Computed values

formula  symmetry  system  measured  theory  remark  result
tetragonal ScNi$_2$Si$_2$  I4/mmm, tetragonal  (100) surface plane, 5.7 Å film  -  PBE  -  mean nearest-neighbour distance 2.356 Å; film thickness t from the outermost nuclear positions 4.152 Å; minimum nearest-neighbour distance 2.210 Å
tetragonal dipalladium silicide  I4/mmm, tetragonal  point defect Si$_{Pd}$ (q = 0), under +1.5% of biaxial strain in the (001) plane, 24-atom cell  -  PBEsol  -  mean outward displacement of first-shell atoms from the defect site -0.003 Å; maximum displacement of a host atom from its unrelaxed position 0.052 Å
orthorhombic K$_4$SbP$_2$  Cmcm, orthorhombic  -  -  PBE  -  formation enthalpy -0.4 eV/atom
B31 nickel monosilicide  -  (001) surface plane, 8.4 Å film  NiSi (Pnma): work function = 4.82 eV  PBEsol  -  electron work function 4.6 eV
alpha-elemental tin  Fd$\bar{3}$m, cubic  -  -  PBE  -  N(E) within ~0.4 eV of E$_F$ 0.099 states/eV per atom; maximum phonon frequency at Γ (simulation cell) 176.0 cm^-1
4H-stannic sulfide  -  point defect As$_{S}$ (site 2 of 2), 1 in 16  -  HSEsol  -  theoretical gap between the highest occupied and lowest unoccupied levels 0.000 eV; largest on-site spin moment 0.273 μB
In2GaAs2Sb  Imm2  (010) surface, 12.9 Å film  -  LDA  -  electron affinity (EA) 4.2 eV
Al2PAs  R3m  (11-20) surface, 9.9 Å film  -  PET-OMat-S+D3(BJ) (machine-learned potential)  -  specific surface energy 1.0 J m⁻²
InGaS3  R32  (10-10) surface, 3.7 Å film  -  PBE+D4  -  ionization potential 6.1 eV
hexagonal TiMoN$_2$  P6$_3$/mmc, hexagonal  point defect Fe$_{Ti}$, 1 in 8  -  PBEsol  -  N(E) within ~0.4 eV of E$_F$ 0.438 states/eV per atom; electron spin polarization in an energy window around E$_F$ 6.56 %; net spin magnetic moment per cell 0.991 μB; largest on-site spin moment 1.481 μB
monoclinic ordered Cd$_{0.25}$Hg$_{0.25}$Zn$_{0.5}$S  Cm, monoclinic  -  -  PBEsol  doubtful  static dielectric constant ε$_0$ 11
orthorhombic NbMo$_3$Se$_8$  Pmm2, orthorhombic  -  -  r2SCAN+D3(BJ)  -  lattice parameter a 3.345 Å; unit-cell parameter b 12.86 Å; unit cell dimension c 5.794 Å; volumetric mass density 6.748 g cm⁻³; mean nearest-neighbour distance 2.537 Å; mean bond length at the Mo site for 6-fold coordination 2.535 Å
rhombohedral CaMgSiCO$_6$  R3, rhombohedral  -  -  PBEsol  doubtful  hole conductivity effective mass (directional harmonic mean) 6.938 m_e
TiSi2O6  C222  -  -  PBE  -  theoretical max. energy gap near E$_F$ 4.248 eV; theoretical gap between the highest occupied and lowest unoccupied levels 4.248 eV
orthorhombic Hg$_2$ZnTe$_3$  Imm2, orthorhombic  (010) surface plane, 20.6 Å film  -  PBEsol  -  ionization potential 5.0 eV
Ga4AlSb5  R3m  (11-20) surface, 4.3 Å film  -  PBEsol  -  electron affinity (EA) 3.9 eV
rhombohedral ordered Mg$_{0.5}$Zn$_{0.5}$Sn$_{0.5}$Ge$_{0.5}$O$_3$  R3, rhombohedral  -  -  HSE06@PBE  -  theoretical E$_g$ 4.2 eV
Au$_3$Cu  -  film, in (111) orientation,, about 9 Å thick  -  PBEsol  -  electron work function 5.1 eV
WMoS3Se  Pm  sheet, 1 layer  -  LDA  -  effective mass of electrons 0.46 m_e
rhombohedral silver tantalate  R$\bar{3}$c, rhombohedral  (11$\bar{2}$0) surface plane, 8.2 Å film  -  PBE0@PBE  -  theoretical direct band gap 4.349 eV
YSc2Al2N5  C2/m  neutral Al vacancy, 30-atom cell, from the pure elements  -  PET-OMat-S (machine-learned potential)  -  formation energy E$_f$ 7.0 eV
monoclinic ordered W$_{0.5}$Mo$_{0.5}$Te$_2$  C2/m, monoclinic  two-dimensional (2D) nanosheet, 1 layer  -  RPBE  doubtful: it includes the strain energy of another functional's geometry  formation enthalpy -0.2 eV/atom
hexagonal diplatinum silicide  P$\bar{6}$2m, hexagonal  (10$\bar{1}$0) surface plane, 5.6 Å film  Pt2Si (I4/mmm): work function = 5.6 eV (approximate mid-value of reported values)  PBEsol  -  electron work function 5.2 eV
cristobalite-type boron arsenate  I$\bar{4}$, tetragonal  -  -  HSE06@PBE  -  theoretical direct band gap 6.888 eV
cubic CoNi$_3$Si$_8$  Pm$\bar{3}$m, cubic  point defect V$_{Si}$ (q = 0), 24-atom cell, from the pure elements  -  PET-OMat-S (machine-learned potential)  -  formation energy E$_f$ 1.5 eV
NbReB4  P-6m2  neutral Nb vacancy, 48-atom cell, from the pure elements  -  LDA  -  formation energy E$_f$ 5.0 eV
t-hafnium dioxide  -  (100) surface plane, 14.4 Å film  -  PBE  -  specific surface energy 0.9 J m⁻²
monoclinic ordered GeSe$_{0.5}$Te$_{0.5}$  P2$_1$/m, monoclinic  two-dimensional (2D) nanosheet, 2 layers  -  HSE06@PBE  doubtful: the cells may differ in a second way, such as a distortion that only some of them made, so their differences needn't come from the stated change  ionization potential 4.3 eV
LiIO3  P63  (10-10) surface, 9.4 Å film  -  WC  doubtful: it includes the strain energy of another functional's geometry  specific surface energy 0.6 J m⁻²
PdNiGeSi  P21/m  -  -  LDA  doubtful: it includes the strain energy of another functional's geometry  formation enthalpy -0.5 eV/atom
tetragonal ordered Ga$_{0.2}$Al$_{0.8}$P  I$\bar{4}$, tetragonal  (100) surface plane, 13.1 Å film  -  PBEsol+D3(BJ)  -  electron affinity (EA) 4.7 eV
MgGePb2N4  I-4  -  -  LDA  -  N(E) within ~0.4 eV of E$_F$ 0.224 states/eV per atom